First-principles data

compound; space group; method; remark; formation energy [eV/atom]
monoclinic HfZrSe6; No. 6; DFT (LDA); doubtful: it includes the strain energy of another functional's geometry; -1.06
cubic KAt; No. 225; hybrid DFT (HSE06); -; -1.73